Calculated properties

compound; symmetry; method; remark; result
SrNi4O8; R-3m; DFT-HSE06; -; "maximum local magnetic moment 1.70 Bohr magnetons; μ_0M_s 0.00 T; energy by which FM order is favored over the best competing order -3 meV per magnetic atom"
Cr1 F9 Ti2; Cm, #8; r2SCAN+U; -; "maximum local magnetic moment 2.37 Bohr magnetons; μ_0M_s 0.07 T; energy by which FM order is favored over the best competing order 5 meV per magnetic atom"
Mn1 Si11 Y20; Amm2, #38; DFT-r2SCAN; the magnetic order is undecided; "maximum local magnetic moment 3.71 Bohr magnetons; μ_0M_s 0.00 T; Fermi-level spin polarization magnitude 17 %; energy by which FM order is favored over the best competing order -1 meV per magnetic atom"
Cr1 Te4 Ti1; C2/m, #12; r2SCAN+rVV10; the magnetic order is undecided; "maximum local magnetic moment 2.96 Bohr magnetons; μ_0M_s 0.19 T; Fermi-level spin polarization magnitude 34 %; energy by which FM order is favored over the best competing order 2 meV per magnetic atom"
Fe1 Nb6 Rh1; Pm-3, #200; r2SCAN+rVV10; -; "maximum local magnetic moment 2.62 Bohr magnetons; μ_0M_s 0.00 T; Fermi-level spin polarization magnitude 0.00 %; energy by which FM order is favored over the best competing order -179 meV per magnetic atom"
Sb1 Ti1 Zr1; I4/mmm, #139; DFT-r2SCAN; -; "maximum local magnetic moment 0.57 Bohr magnetons; μ_0M_s 0.00 T; Fermi-level spin polarization magnitude 0.00 %; energy by which FM order is favored over the best competing order -11 meV per magnetic atom"
Co15Ga16; Fm-3m; DFT-r2SCAN; -; "maximum local magnetic moment 0.98 Bohr magnetons; μ_0M_s 0.02 T; Fermi-level spin polarization magnitude 22 %"
Cu6 La5; Cmmm, #65; DFT-r2SCAN; the magnetic order is undecided; "maximum local magnetic moment 0.10 Bohr magnetons; μ_0M_s 0.04 T; Fermi-level spin polarization magnitude 1 %"